formula  system  method  average AIM (Bader) charge of Sc [e]  average AIM (Bader) charge of Zr [e]  average AIM (Bader) charge of O [e]  average AIM (Bader) charge of H [e]
ZrO₂ in the monoclinic P21/c phase, Sc substituting on 3.12% of cation sites and H on 1.56% of anion sites  cell and ions relaxed to zero stress, single Zr₃₁ScO₆₃H SQS cell  r2SCAN+rVV10  2.11  2.68  -1.34  -0.63